Computed values

Q: What does transition-state theory on optB88-vdW//r2SCAN+rVV10 give for the reaction [C5H13O2Si]* + MoCl5 → Cl* + [C5H13O2Si]MoCl4* at a full inhibitor layer of trimethoxy(propyl)silane (bound by Si(nPr)(OMe)3 + H* → SiC5H13O2* + CH4O; 2.5 per nm²) on amorphous HfO2 with 6.7 OH per nm² (1.19 nm² cell, gas at 10 Pa) (remark: not checked against measurements; an unconfirmed saddle; one patch of a glass that a learned potential made; with estimated vibrations)?
A: The log10 of the surface reaction rate constant relative to the adsorbed state, k in s⁻¹, T = 400 °C is 1.1.

Task: estimate the transition-state theory on optB88-vdW//r2SCAN+rVV10 result for the reaction SiH3(NSi2H6) → SiH3* + NSi2H6* at a full inhibitor layer of butanethiol (bound by BuSH → C4H9S* + ½ H2; 6.1 per nm²), less one molecule per cell, on W (110), bare (1.48 nm² periodic slab, gas held at 10 Pa) (remark: not checked against measurements; from a constrained structure, not a true saddle; other bonds change too; the inhibitors move aside, over an unknown barrier; the reference layer relaxed to a lower form; the top may be a constrained point on the way into the layer; with estimated vibrations).
Answer: log10 of the surface reaction rate constant relative to the adsorbed state, k in s⁻¹, T = 250 °C 4.0

Task: estimate the transition-state theory on optB88-vdW//r2SCAN+rVV10 result for the reaction O-[C10H23Si]* + HfCl4 → O-HfCl3* + [C10H23Si]Cl at a full inhibitor layer of (dimethylamino)dimethyl(octyl)silane (bound by SiMe2(nOct)(NMe2) + H* → SiC10H23* + C2H7N; 2.8 per nm²) on amorphous SiO2 with 4.1 OH per nm² (1.45 nm² cell, gas at 10 Pa) (remark: not checked against measurements; an unconfirmed saddle; one patch of a glass that a learned potential made; the slab has a lower form; with estimated vibrations).
Answer: log10 of the surface reaction rate constant relative to the adsorbed state, k in s⁻¹, T = 250 °C -10.6

Q: What does transition-state theory on rev-vdW-DF2//r2SCAN+rVV10 give for the reaction [C3H4F3S]* + Ru(EtCp)2 → EtCp* + [C3H4F3S]Ru(EtCp) (Ru(EtCp)2 = bis(ethylcyclopentadienyl)ruthenium) at a full inhibitor layer of CF3C2H4SH (bound by CF3C2H4SH → C3H4SF3* + ½ H2; 5.7 per nm²), less one molecule per cell, on Ru (0001), bare (1.57 nm² periodic slab, gas held at 10 Pa) (remark: not checked against measurements; an inhibitor lifts off the surface, over an unknown barrier; from a constrained structure, not a true saddle; includes a rearrangement of the surface; the reference layer relaxed to a lower form; the top may be a constrained point on the way into the layer; with estimated vibrations)?
A: The log10 of the surface reaction rate constant relative to the adsorbed state, k in s⁻¹, T = 250 °C is -26.2.